hexagonal Y2Ir3Si [No. 194] by DFT-r2SCAN => interband ε2 (0.5 eV) 71, interband ε2 (0.75 eV) 38, interband ε2 (1 eV) 33, interband ε2 (1.25 eV) 43, interband ε2 (1.5 eV) 24, interband ε2 (2 eV) 16
orthorhombic La4BiSe2S [No. 74] by r²SCAN+rVV10 => interband ε2 (0.5 eV) 42, interband ε2 (0.75 eV) 18, interband ε2 (1 eV) 8.2, interband ε2 (1.25 eV) 5.1, interband ε2 (1.5 eV) 3.7, interband ε2 (2 eV) 3.4
hexagonal CaPd2B [No. 180] by DFT-r2SCAN => interband ε2 (3 eV) 8.8, interband ε2 (5 eV) 5.9
orthorhombic CaScPt2Ga4 [No. 38] by DFT-r2SCAN => interband ε2 (3 eV) 11, interband ε2 (5 eV) 7.8
rhombohedral Zr5S8 [No. 166] by DFT-r2SCAN => interband ε2 (3 eV) 6.2, interband ε2 (5 eV) 6.8
orthorhombic Zr2CdIn [No. 65] by DFT-r2SCAN => interband ε2 (0.5 eV) 60, interband ε2 (0.75 eV) 29, interband ε2 (1 eV) 22, interband ε2 (1.25 eV) 19, interband ε2 (1.5 eV) 16, interband ε2 (2 eV) 14
trigonal Li17Ag3Sn6 [No. 157] by DFT-r2SCAN => interband ε2 (0.5 eV) 16, interband ε2 (0.75 eV) 10, interband ε2 (1 eV) 4.6, interband ε2 (1.25 eV) 5.0, interband ε2 (1.5 eV) 6.6, interband ε2 (2 eV) 12
monoclinic Ti4Te5S [No. 12] by DFT-r2SCAN => interband ε2 (0.5 eV) 23, interband ε2 (0.75 eV) 19, interband ε2 (1 eV) 27, interband ε2 (1.25 eV) 30, interband ε2 (1.5 eV) 23, interband ε2 (2 eV) 14
tetragonal CaAg8Zn4 [No. 139] by DFT-r2SCAN => interband ε2 (3 eV) 3.5, interband ε2 (5 eV) 4.4
hexagonal Sc4NiC2Bi [No. 187] by DFT-r2SCAN => interband ε2 (3 eV) 15, interband ε2 (5 eV) 6.6
YCoGa6 [P4/mmm] by DFT-r2SCAN => interband ε2 (3 eV) 21, interband ε2 (5 eV) 9.3
trigonal Ca3Pt2 [No. 164] by DFT-r2SCAN => interband ε2 (3 eV) 13, interband ε2 (5 eV) 4.8
tetragonal NbWPt14 [No. 123] by DFT-r2SCAN => interband ε2 (0.5 eV) 88, interband ε2 (0.75 eV) 72, interband ε2 (1 eV) 66, interband ε2 (1.25 eV) 80, interband ε2 (1.5 eV) 62, interband ε2 (2 eV) 35
VMoB3 [Cmcm] by DFT-r2SCAN => interband ε2 (3 eV) 14, interband ε2 (5 eV) 13
monoclinic CoRh2Ga8 [No. 12] by DFT-r2SCAN => interband ε2 (0.5 eV) 50, interband ε2 (0.75 eV) 38, interband ε2 (1 eV) 28, interband ε2 (1.25 eV) 20, interband ε2 (1.5 eV) 16, interband ε2 (2 eV) 19
tetragonal YPtCuSi2 [No. 119] by DFT-r2SCAN => interband ε2 (3 eV) 13, interband ε2 (5 eV) 8.3